Computed values

1. As₁₄Be₂Te₁₉ in P1, dopants close together: r2SCAN+D3(BJ) shortest Be–Be distance 4.253 angstrom
2. Ru4BeSn7 in Cm, close pair: r2SCAN shortest Be–Be distance 3.031 angstrom